DFT results

Task: estimate the r2SCAN result for ErScO2Se in P2_1/m.
Answer: volume per atom 16.8 A^3/atom

Q: What does r2SCAN give for the 121Sb Mössbauer spectrum of Ta2Co2GaSb in I-42d?
A: The Sb Mössbauer isomer shift with respect to InSb is 3.41 mm/s, the signed quadrupole coupling constant (QCC) of Sb is -1.24 mm/s, the Vzz at the Sb nucleus is 2.82 ×10²¹ V/m² and the electric field gradient asymmetry η at the antimony nucleus is 0.00.

Task: estimate the r2SCAN result for ZrAuZn in P-6m2.
Answer: intraband plasma frequency 5.29 eV, RMS Fermi velocity 5.98 ×10⁵ m/s, ρ0λ product 10.7 ×10⁻¹⁶ Ω m², minimum plasma frequency 3.74 eV, Drude plasma energy (maximum over directions) 7.48 eV and product of bulk resistivity and mean free path (ρ0λ) along the optimal axis 5.38 ×10⁻¹⁶ Ω m²

Task: estimate the r2SCAN result for Cu2O2F in I4/mmm.
Answer: ε″ (interband, 3 eV) 3.0 and ε″ (interband, 5 eV) 0.47

Q: What does r2SCAN give for ZrFe4Ge6 in I-42m?
A: The zirconium 4d occupation number per atom is 2.9, the occupied Zr 4d band center relative to the Fermi level is -2.75 eV, the iron 3d occupation number per atom is 7.1, the occupied Fe 3d band center relative to the Fermi level is -2.03 eV, the germanium 4s occupation number per atom is 1.4 and the occupied Ge 4s band center relative to the Fermi level is -8.95 eV.

Q: What does r2SCAN give for Y6In5Sn in Immm?
A: The elastic stiffness C11 is 100 GPa, the elastic stiffness C12 is 57.4 GPa, the elastic stiffness C13 is 25.3 GPa, the elastic stiffness C22 is 66.8 GPa, the elastic stiffness C23 is 56.6 GPa and the elastic stiffness C33 is 101 GPa.

Q: What does r2SCAN+U give for Co3B7O13I in R3c?
A: The valence-band hole effective mass within the ab plane is 8.1 mₑ and the c-axis hole effective mass is 12 mₑ.

Task: estimate the r2SCAN result for Ti5Fe4Au in P4/mmm.
Answer: DOS at the Fermi level 0.67 per eV per atom

Task: estimate the r2SCAN result for Ir2Pt in Immm.
Answer: intraband plasma frequency 7.93 eV, RMS Fermi velocity 5.50 ×10⁵ m/s, ρ0λ product 4.62 ×10⁻¹⁶ Ω m², minimum plasma frequency 7.54 eV, Drude plasma energy (maximum over directions) 8.25 eV and product of bulk resistivity and mean free path (ρ0λ) along the optimal axis 4.35 ×10⁻¹⁶ Ω m²

Q: What does r2SCAN give for LaPtZn2Ge in Imm2?
A: The worst-axis resistivity scaling figure of merit ρ0 × λ is 16.4 ×10⁻¹⁶ Ω m².

Q: What does r2SCAN give for Tl2ReF6 in P-3m1?
A: The fluorine 2p occupation number per atom is 5.6 and the occupied F 2p band centre relative to the VBM is -5.07 eV.

Task: estimate the r2SCAN shifted to the HSE06 gap result for KInTi2O6 in C2/c.
Answer: threshold energy for direct absorption of 1 per micrometer 5.49 eV, computed onset–gap separation (E_onset − E_gap) 0.05 eV, threshold energy for direct absorption of 10 per micrometer 5.73 eV, direct-transition absorption coefficient α(589 nm) 0.00 per μm and ideal solar cell efficiency η (thickness L = 0.5 μm, direct absorption) 0.0 %

Q: What does r2SCAN+rVV10 shifted to the HSE06 gap give for CsPt2Se3 in R-3m?
A: The refractive index in the long-wavelength limit is 2.90, the electronic part of the relative permittivity (εel) is 8.42, the index of refraction at 589 nm is 3.86, the Δn (long-wavelength limit) is 0.623, the refractive-index anisotropy at 589 nm is 1.635 and the threshold energy for direct absorption of 1 per micrometer is 1.84 eV.

Q: What does r2SCAN give for K2CaPbF6 in P2_1/c?
A: The absolute value of the nuclear quadrupole coupling constant of calcium is 0.659 MHz, the position of the highest-frequency peak in the calcium NQR spectrum is 0.138 MHz, the Vzz at the Pb nucleus is 4.00 ×10²¹ V/m² and the electric field gradient asymmetry η at the lead nucleus is 0.60.

Q: What does r2SCAN+U give for Mn3OF5 in P1?
A: The magnetic moment is 0.00 μ_B/atom.

Task: estimate the r2SCAN result for Bi2CuSnS5 in Cmc2_1.
Answer: DOS at the Fermi level (SOC included) 0.35 per eV per atom